Computed values

* trigonal HfSTe (P3m1), neutral missing tellurium atom (site 1 of 4), 36-atom cell: PBE+D3(BJ) density of states within about 0.4 eV of the Fermi level 0.306 states/eV per atom
* rhombohedral Al2NP (R3m), (11-20) surface plane, 10.3 Å film: DFT (PBE) electron affinity 4.20 eV